DFT results

[PBE0-D3(BJ)] gaseous [CdH2]2: molecular dipole = 0.00 D, orbital energy of the HOMO = -7.70 eV, computed HOMO-LUMO separation = 6.03 eV, ZPVE = 61.9 kJ/mol, entropy at 298 K and standard pressure = 320 J/(mol K), harmonic vibrational frequency of the most intense IR band = 563 cm⁻¹